Calculated properties

An O atom (of a hydroxyl; neighbours Zn at 2.00 Å (which has 4 O), Zn at 2.05 Å (4 O), Zn at 2.34 Å (5 O); H at 0.981 Å; 0.98 Å from the defect) at interstitial H (charge +1; as a hydroxyl; nearest metals Zn at 2.3 Å, Zn at 2.4 Å, Ga at 2.6 Å, Zn at 2.7 Å and Zn at 3.1 Å) in a-Ga-Zn-O (cation ratio Ga:Zn = 1:2) was studied in r2SCAN with half a core hole (remark: such values missed their lab check; a learned potential made the glass; includes a lasting rearrangement of the glass), where its change in oxygen K-edge X-ray absorption onset energy from that of the same atom without the defect equals 1.47 eV and its O K-edge XAS centroid shift vs. the same atom in the defect-free structure equals 1.13 eV. Within LC-ωPBE-D3(BJ)/SMD//B3LYP-D4 with no outer waters, the aqueous equilibrium [Mn(H2O)6]³⁺ + C2O4²⁻ ⇌ [Mn(C2O4)(H2O)4]⁺ + 2 H2O (ligand, in any protonation state: oxalate) (remark: the same calculation in ωB97M-V/SMD missed its lab check; the method's mean absolute error on like measurements is 10.4 log units) is found to have a common logarithm of the equilibrium binding constant at 25 °C of 33.0. An O atom (bonded to 3 Ga; 3.33 Å from the defect) at interstitial H (charge -1; as a hydroxyl; nearest metals Ga at 2.4 Å, Ga at 2.5 Å, Ga at 2.6 Å, Ga at 2.6 Å and Ga at 2.9 Å) in a-Ga-Zn-O (cation ratio Ga:Zn = 5:1) was studied in HSE06 on r2SCAN geometries (remark: such values missed their lab check; a learned potential made the glass; metals trap two of the electrons; includes a lasting rearrangement of the glass), where its ¹⁷O quadrupolar coupling constant C_Q equals 5.18 MHz. Interstitial iron in α-Al2O3 (space group R-3c, No. 167) (neutral charge state, spin moment 2 μB, orientationally averaged) was studied in HSE06 (partly with r2SCAN force constants) + T-matrix and Boltzmann transport (remark: the same calculation in r2SCAN missed its lab check; leaves out scattering by the defect's spin or reorientation; may not be converged in the phonon mesh), where its defect concentration nd that lowers κL by 10% at 300 K equals 1.8e+19 cm⁻³ and its defect concentration nd that lowers κL by 50% at 300 K equals 2.8e+20 cm⁻³. Within rev-vdW-DF2, the band of the Si-O stretch of OH bonded to Si (mixed with the bend of OH bonded to Si; motion of the slab's own bonds; 5 modes per cell) at the reacting site before the step O-H* + Ir(EtCp)(cod) → O-Ir(cod)* + EtCpH (cod = 1,5-cyclooctadiene) on α-cristobalite SiO2(101) with 4.9 single silanols per nm² (1.6 nm² cell) is found to have an average bond length for the stretching mode of 1.644 Å. Within ωB97X-D3(BJ), the transition state of the gas-phase ligand exchange Co(acac)2 + SiH2I2 → Co(acac)I + SiH2IOC(CH3)(CHC(CH3)(O)) (quartet path, step 1 of 2; acac: acetylacetonate) is found to have a silicon–oxygen distance for the bond that the reaction forms of 2.35 Å and a silicon-oxygen bond order from Mayer analysis for the bond that the reaction forms of 0.20. Within DFT-r2SCAN, an O atom (bonded to 3 Ga; 3.70 Å from the defect) at interstitial H (charge -1; as H on metal; nearest metals Ga at 1.6 Å, Ga at 1.8 Å, Ga at 2.8 Å, Ga at 2.8 Å and Ga at 3.0 Å) in Ga2O3 in the amorphous state (remark: not checked against measurements; a learned potential made the glass; usually not the lowest form at this charge; includes a lasting rearrangement of the glass; without the cell's charged background, about 0.2 eV higher per unit of positive charge; with the core hole its sign may differ) is found to have an initial-state contribution to the O 1s binding energy shift from the average over O atoms in the defect-free film of -0.33 eV and a change in the atom's initial-state O 1s binding energy on introducing the defect of -0.01 eV. Within DFT-PBEsol, a single Co adatom on the Cu(100) surface alloy with 25 at.% Sb in the outermost layer (remark: the same calculation in r2SCAN+rVV10 missed its lab check on metal adatoms; the adatom is metastable, as it's lower once it enters or rearranges the surface; the added element's arrangement is assumed) is found to have an adatom binding energy relative to the free atom (negative = bound) of -3.326 eV. the gas-phase ion-pair formation e⁻ + AsCl2(SMe) → AsCl2⁻ + SMe⁺ (rearranged) + e⁻ was studied in CCSD(T)//ωB97X-D3(BJ) (remark: not checked against measurements; a ground state's spin is unsure), where its reaction threshold energy from thermochemistry at 0 K equals 8.58 eV. interstitial-type Ga defect near the boundary of non-crystalline Al2O3 on non-crystalline InGaZn4O7 (4.7 Å into the amorphous Al2O3 from interface 1, bonded to 5 O at charge +3, bonded to 1 Al + 2 O at charge +1) was studied in TASK (remark: one site in one model; not converged with the cell's size; the same calculation in HSE06 missed its lab check), where its ε(+3/+1) − E_VBM, a-InGaZn4O7 equals 1.94 eV. Within RPBE//rev-vdW-DF2, the surface reaction CH3F* → CH3* + F* over ZrSi2(021), Si-terminated, axes c < a < b (remark: not checked against measurements) is found to have a reaction energy with each species adsorbed separately of -2.43 eV. Within PBEsol on r2SCAN geometries, Mo_i in a-C:H with 36 at.% H (energetically preferred site of each cell, arithmetic mean over cells) (remark: not checked against measurements; the glass is a bond-switching model; an electronic state is unsure) is found to have a (0/+) defect level above the top of the valence band of 0.01 eV.